PBEsol on r2SCAN+rVV10 geometries gives a (001) rs-MgO/rs-BeO SL (2 and 1 cation planes in turn, stress-free, space group Cm, pseudocubic axes a ≤ b) (remark: not checked against measurements; the rock-salt cell is probably only metastable; functionals give different forms of the rock-salt cell) a mean Born effective charge of Mg along a of 1.97 e, a mean Born effective charge of Mg along b of 1.97 e, a mean Born effective charge of Mg along c of 1.96 e, a mean Born effective charge of Be along a of 1.86 e, a mean Born effective charge of Be along b of 1.86 e and a mean Born effective charge of Be along c of 1.79 e.